Computed values

single gas-phase pair of neutral Mn and Rh atoms, lowest electronic state found, relative to the separated-atom limit
functional: scalar-relativistic PBE0
remark: not checked against measurements
two-body interaction energy at 0.6 Å separation: 996.0 eV
two-body interaction energy at 0.7 Å separation: 539.1 eV
two-body interaction energy at 0.8 Å separation: 304.0 eV
two-body interaction energy at 0.9 Å separation: 178.2 eV
two-body interaction energy at 1 Å separation: 106.8 eV
two-body interaction energy at 1.1 Å separation: 63.88 eV

AlAs (space group #216), V_As at the (111) ISF, charge state +1
functional: HSE06 on r2SCAN geometries
remark: not checked against measurements
dopant segregation energy at the site closest to the fault plane, taken from the side of the polar fault with the lower dopant energy, negative values meaning segregation is favored: -0.010 eV

TiI3* on N/Ti-terminated TiN(100)
functional: optB88-vdW//rev-vdW-DF2
remark: the same calculation in rev-vdW-DF2 missed its lab check on binding energies
ΔG of adsorption at 200 °C and a pressure of 10 Pa, harmonic adsorbate model: -2.19 eV
ΔG of adsorption at 300 °C and a pressure of 10 Pa, harmonic adsorbate model: -1.90 eV
ΔG of adsorption at 400 °C and a pressure of 10 Pa, harmonic adsorbate model: -1.61 eV

process PtBr(g) + e⁻ → Pt(g) + Br⁺(g) + 2e⁻
functional: ωB97M-V//ωB97X-D3(BJ)
remark: not checked against measurements; includes a large, rough spin-orbit shift; a ground state's spin is unsure
reaction threshold energy from thermochemistry at 0 K: 14.60 eV